* low-density a-InGaZnO4 (ρ = 4.75 g/cm³), O atom (bonded to 2 In, 1 Ga and 1 Zn; 2.87 Å from the defect) at an O vacancy (charge +2; the missing O was bonded to 1 In, 1 Ga and 1 Zn; nearest metals Ga at 2.1 Å, In at 2.5 Å, Zn at 2.5 Å, In at 3.3 Å and Ga at 3.4 Å): HSE06 on r²SCAN geometries (remark: such values missed their lab check; a learned potential made the glass) quadrupole coupling C_Q of ¹⁷O 3.67 MHz
* P21/c ZrO2 with 3.12% of the cations replaced by Sr, charge-balanced by O vacancies at 1.56% site concentration, εxx = εyy = +1% referred to the polar phase's (111) plane, this phase's own lowest-energy orientation, one SQS realization, Zr31SrO63: r²SCAN (remark: not checked against measurements) shortest edge of the pseudocubic cell 4.976 Å, middle edge of the pseudocubic cell 5.144 Å, longest edge of the pseudocubic cell 5.338 Å